DFT results

## C3 Nb2 Zr2 [R3m, #160]
PET-OMAD-S (machine-learned potential) results
formation enthalpy: -0.71 eV per atom

## As1 Ni5 Zr1 [P4/mmm, #123]
OFR2 results
formation enthalpy: -0.34 eV per atom

## Mo1 O6 Ra2 Y1 [Fm-3m, #225]
PET-MAD-S 1.6 (machine-learned potential) results
remark: without LO-TO splitting
top zone-centre optical mode: 657 cm⁻¹

## Cu2 Mg1 Se2 [P-3m1, #164]
SevenNet-0 (machine-learned potential) results
remark: without LO-TO splitting
top zone-centre optical mode: 220 cm⁻¹